Calculations on IrCa3O6 (R-3, #148) with Boltzmann equation in r2SCAN (remark: without scattering by spins) yield a κ_L anisotropy (max/min) at 300 K from the r²SCAN phonon BTE of 1.09, a lowest directional κ_L at 300 K (r2SCAN, phonon BTE) of 7.08 W/mK and a direction-averaged lattice contribution to the thermal conductivity at 300 K from Boltzmann transport theory at the r2SCAN level of 7.50 W/mK.

With r2SCAN, we obtain for Sn2Fe5B (I4/mcm, #140) a formation enthalpy of 0.18 eV per atom.

With Meep, on r2SCAN, we obtain for Cu8BaP4 (I4/m, #87) (gap: HSE06) a best focus (BF) difference between two pitches on the photomask of 5.9 nm and a dense-line contrast of the mask of 97.1 %.

With r2SCAN+rVV10, we obtain for Al4Sc4O11 (P1, #1) a shear modulus of 123 GPa and an E-modulus of 310 GPa.